First-principles data

diamond cubic Si, pair made of a Fe interstitial and a H interstitial, charge +1, spin 1, about Cs symmetry, nucleus: Si with 4 Si at 2.36 to 2.37 Å, 3.04 Å from the atom with the most spin
functional: DFT-HSE06
remark: the isotropic part lacks core polarization
weakest principal silicon-29 hyperfine coupling: -8.70 MHz
²⁹Si principal hyperfine coupling constant (intermediate in magnitude): -9.88 MHz
²⁹Si principal hyperfine coupling constant of largest magnitude: -12.5 MHz

β-SiC, O incorporated on the C sublattice, 3C polytype, charge +1, spin 1/2, about Td symmetry, nucleus: Si with 4 C at 1.88 to 1.92 Å, 2.99 Å from the atom with the most spin, mean of 12 alike
functional: DFT-HSE06
remark: the cell is far too small for this state; the isotropic part lacks core polarization
weakest principal silicon-29 hyperfine coupling: -0.50 MHz
²⁹Si principal hyperfine coupling constant (intermediate in magnitude): -0.58 MHz
²⁹Si principal hyperfine coupling constant of largest magnitude: -1.68 MHz